First-principles data

InGaZnO4 with an amorphous structure, O atom (bonded to 1 In and 3 Zn; 2.59 Å from the defect) at an O vacancy (charge 0; the missing O was bonded to 2 In, 1 Ga and 1 Zn; nearest metals In at 2.1 Å, Zn at 2.2 Å, In at 2.3 Å, Ga at 2.4 Å and Zn at 3.3 Å) by r2SCAN (remark: not checked against measurements; a learned potential made the glass; with the core hole its sign may differ) => initial-state contribution to the O 1s binding energy shift from the average over O atoms in the defect-free film 0.41 eV, ΔEB(O 1s, initial state) with respect to the same site in the defect-free cell 0.47 eV
GaSb in F-43m, manganese on a gallium site at a coherent twin boundary (CTB) on (111), a rotation twin, charge -1 by HSE06 on r2SCAN geometries (remark: not checked against measurements) => dopant segregation energy at the site closest to the fault plane, taken from the side of the polar fault with the lower dopant energy, negative values meaning segregation is favored -0.011 eV
NH3* dissociation to NH2* + H* on CH/Ru(0001) with 9.8 CH species/nm², 1.02 nm² cell by r2SCAN+rVV10//rev-vdW-DF2 (remark: the same calculation in rev-vdW-DF2 missed its lab check on clean surfaces' barriers; the barrier may be too high, as the path starts above the reactants' lowest state) => activation energy (Ea) relative to the adsorbed reactant state 1.28 eV, reverse activation energy relative to the separately adsorbed products 1.41 eV, ETS(covered) − ETS(clean), both relative to the gas phase 0.17 eV
clean α-Al2O3(0001) surface, reaction Al(CH3COO)* + CH3COOH(g) → Al(CH3COO)2* + H* (on O) at a top Al atom (originally bonded to 3 O), 1.37 nm² cell by HSE06-D3(BJ)//r2SCAN+rVV10 (remark: not checked against measurements) => ligand uptake energy (negative = exothermic) -3.51 eV
gas-phase dissociative electron attachment e⁻ + SiH2(tBu) → SiH(tBu) + H⁻ by CCSD(T)//ωB97X-D3(BJ) (remark: not checked against measurements) => Eth (thermochemical, 0 K) 2.18 eV
Mn substitutional at the Hf site of freestanding single-layer 1T-HfS2 by r2SCAN+rVV10 + spin-orbit coupling (remark: such values missed their lab check) => (0/-1) level relative to the valence band maximum 0.97 eV, (0/-1) level's depth below the conduction band minimum 0.59 eV, (0/-1) transition level referenced to vacuum -5.67 eV, (-1/-2) level relative to the valence band maximum 1.60 eV, (-1/-2) level's depth below the conduction band minimum -0.04 eV, (-1/-2) transition level referenced to vacuum -5.04 eV
O-covered Mo(110) (0.50 ML, threefold sites, 2×1), surface O atom (bonded to 3 Mo, and to Ru of the adsorbate; 0.1 Å above the adsorbate-free surface's top heavy atom; one of 2 alike) beside intact adsorbed (benzene)(1,3-cyclohexadiene)ruthenium, coverage 0.89 per nm² by r2SCAN+rVV10 (remark: partly dissociated, with a bond stretched by over 18%; at best metastable, as a reacted form is lower) => minimum O–Mo bond length 2.03 Å, longest O–Mo bond 2.14 Å, d(O–Ru_ads) 2.22 Å
rock-salt TiC, vanadium incorporated on the Ti sublattice by r2SCAN (remark: not checked against measurements) => trace of the relaxation volume tensor -2.9 Å³, biaxial strain coefficient of the formation energy, (001) plane, tensile strain positive 71 meV/%, strain derivative of the defect formation energy under uniaxial tension along [100] 29 meV/%
ionizing electron–HfCl2(OH) collision in the gas phase that yields the HfCl2 cation, a neutral OH fragment and 2 free electrons by ωB97M-V//ωB97X-D3(BJ) (remark: not checked against measurements) => Eth (thermochemical, 0 K) 13.21 eV
[MoOF4(H2O)] species in an aqueous medium, distorted octahedral, singlet by ωB97M-V/SMD//B3LYP-D4 with no outer waters => IAO partial charge of Mo 2.18 e, average IAO charge per F ligand -0.48 e, net charge on the water ligand from IAO population analysis 0.13 e, oxo ligand charge (IAO) -0.39 e, IAO partial charge of the most positively charged hydrogen atom 0.442 e
MoO2Cl2 adsorption complex on clean W(110), coverage 0.88 per nm², intact by r2SCAN+rVV10 (remark: partly dissociated, with a bond stretched by over 18%; at best metastable, as a reacted form is lower in r2SCAN+rVV10) => total Bader charge summed over the adsorbate atoms, net of nuclear charge -2.30 e, adsorption-induced work function change 0.19 eV
anatase polymorph of TiO2 with 4 In and 4 Ta incorporated substitutionally at Ti sites for every 8 formula units, lowest arrangement found, stress-free, space group P2/c, the ideal anatase cell's axes a ≤ b, single domain at 0 K and fixed strain by r2SCAN+rVV10 with PBEsol's Born charges and ε∞ (remark: this method missed its lab check) => ⟨εs⟩ 11.9, static dielectric constant along a 12.2, static relative permittivity along the b axis 12.2, static dielectric constant along c 11.3
one W atom on free-standing monolayer 1H-WS2 with one S vacancy in the upper face by RPBE on r2SCAN+rVV10 geometries (remark: the same calculation in r2SCAN+rVV10 missed its lab check) => binding energy at the most stable site, relative to the free atom (positive = bound) 3.73 eV, transition-state energy for penetration relative to the free atom 0.60 eV, ΔE at the most stable site, relative to an adatom on the defect-free sheet -2.92 eV, relative energy of the pass-through transition state (zero: adatom on pristine sheet) 1.41 eV
one Ti atom on unsupported monolayer h-BN with a hole formed by removing one N and its three neighbours, its 6 rim atoms replaced with O, where it lands, in a periodic sheet of 68 atoms by r2SCAN+rVV10 => energy of the highest occupied state referenced to the atom-side vacuum level -2.67 eV, lowest unoccupied eigenvalue aligned to the electrostatic vacuum potential on the atom's side -1.42 eV
perovskite cell of 8 CaTiO3 units with co-substitution of 2 Ca by Y and 2 Ti by Al, one quasi-random cell, stress-free, space group P1, pseudocubic axes a ≤ b ≤ c, single domain at 0 K and fixed strain by LDA (remark: the same calculation in r2SCAN+rVV10 missed its lab check; the perovskite cell's tilts and polarity may come from its cation order; the cell is polar, so this may be a frozen ferroelectric's response; r2SCAN+rVV10 overestimates undoped CaTiO3's permittivity) => ΔD/(ε0 ΔE) along a between E = ±1 MV/cm 56.8, a-axis polarisation induced by a field of 1 MV/cm in the less polarisable sense 4.94 μC cm⁻², ESD at 1 MV/cm along a (stiffer bias polarity) 2.43 J/cm³, induced polarization along the a axis at 1 MV/cm for the softer field polarity 4.95 μC cm⁻², ESD at 1 MV/cm along a (softer bias polarity) 2.42 J/cm³
Si, substitutional Zn, net spin 2 μB at charge 0 and 1 μB at charge -1 by HISS (remark: the spin is unsure) => generalised configuration coordinate offset ΔQ between the 0 and -1 charge states 1.65 amu^½ Å, peak atomic displacement for the 0/-1 charge-state pair 0.12 Å